Calculations on FeTa2O6 [P42/mnm] with r2SCAN meta-GGA yield a magnetic moment per atom of 0.00 μ_B/atom.

Calculations on BaBi2O4 [C2/m] with r2SCAN meta-GGA yield a magnetic moment per atom of 0.00 μ_B/atom.

Calculations on NaSi [C2/c] with r²SCAN+rVV10 yield a magnetic moment per atom of 0.00 μ_B/atom.

Calculations on AsNaTe2 [C2/c] with r²SCAN+rVV10 yield a magnetic moment per atom of 0.00 μ_B/atom.

With r2SCAN meta-GGA, we obtain for Fe3MnSi8 [P4/mmm] (remark: the magnetic order is undecided) a magnetic moment per atom of 0.10 μ_B/atom.

With r2SCAN meta-GGA, we obtain for GeNa2Zn [Cmcm] a magnetic moment per atom of 0.00 μ_B/atom.

With r2SCAN meta-GGA, we obtain for monoclinic Co2NiSe4 [C2/m] a magnetic moment per atom of 0.00 μ_B/atom.

Calculations on La4Os6O19 [I23] with r2SCAN meta-GGA yield a magnetic moment per atom of 0.07 μ_B/atom.

Calculations on Li2RbSb [Pmmn] with r²SCAN+rVV10 yield a magnetic moment per atom of 0.00 μ_B/atom.

Calculations on Zr5ZnSn3 [P63/mcm] with r2SCAN meta-GGA yield a magnetic moment per atom of 0.00 μ_B/atom.

With r2SCAN meta-GGA, we obtain for InN a magnetic moment per atom of 0.00 μ_B/atom.

Calculations on O7S3Si2Tm4 [I41/amd] with HSE06 hybrid DFT (remark: 4f moments left out) yield a magnetic moment per atom of 0.00 μ_B/atom.

Calculations on Fe4Co5 [I4/mmm] with r2SCAN meta-GGA yield a magnetic moment per atom of 2.32 μ_B/atom.

With r2SCAN meta-GGA, we obtain for FeSbTe [P21/c] a magnetic moment per atom of 0.00 μ_B/atom.

Calculations on Ca2InO6Sb [R3] with r2SCAN meta-GGA yield a magnetic moment per atom of 0.00 μ_B/atom.

With r²SCAN+rVV10, we obtain for Bi2MgTe4 [R-3m] a magnetic moment per atom of 0.00 μ_B/atom.

With HSE06 hybrid DFT, we obtain for SrAg2MnV2O8 [C2/c] a magnetic moment per atom of 0.36 μ_B/atom.

With DFT (PBEsol), we obtain for Sc7Ge2Te2 [Imm2] a magnetic moment per atom of 0.00 μ_B/atom.

With r²SCAN+rVV10, we obtain for HfO2 [P42/nmc] a magnetic moment per atom of 0.00 μ_B/atom.

Calculations on AlAs3Sr3 [Cmce] with HSE06 hybrid DFT yield a magnetic moment per atom of 0.00 μ_B/atom.

With r²SCAN+rVV10, we obtain for Hf8MnTe6 [Pmmn] a magnetic moment per atom of 0.00 μ_B/atom.

With r2SCAN meta-GGA, we obtain for LuNiO3 [Pnma] a magnetic moment per atom of 0.20 μ_B/atom.

With r2SCAN meta-GGA, we obtain for Hf2Ti3Ga4 [P21/c] (remark: the magnetic order is undecided) a magnetic moment per atom of 0.00 μ_B/atom.

Calculations on A15 Mo3Si with r2SCAN meta-GGA yield a magnetic moment per atom of 0.00 μ_B/atom.

With r2SCAN meta-GGA, we obtain for PtIn [C2/m] a magnetic moment per atom of 0.00 μ_B/atom.

With r2SCAN meta-GGA, we obtain for In3Pt2 [P-3m1] a magnetic moment per atom of 0.00 μ_B/atom.

With MS2, we obtain for BiRbZn [P63/mmc] a magnetic moment per atom of 0.00 μ_B/atom.

Calculations on BW2 [I4/m] with r2SCAN meta-GGA yield a magnetic moment per atom of 0.00 μ_B/atom.

Calculations on TiVP [Pnma] with r2SCAN meta-GGA yield a magnetic moment per atom of 0.00 μ_B/atom.

Calculations on AlCa3Ni3 [Cmcm] with r2SCAN meta-GGA yield a magnetic moment per atom of 0.00 μ_B/atom.

Calculations on HN3Si2 [Cmc21] with r²SCAN+rVV10 yield a magnetic moment per atom of 0.00 μ_B/atom.

Calculations on Er3Co2Ge4 [C2/m] with r2SCAN meta-GGA (remark: 4f moments left out) yield a magnetic moment per atom of 0.00 μ_B/atom.